First-principles data

Task: estimate the SCAN result for In4N3Br2Cl in Cm (remark: doubtful: it includes the strain energy of another functional's geometry).
Answer: energy of mixing from In4N3Cl3 and In4N3Br3 in the Cm structure -0.764 meV/atom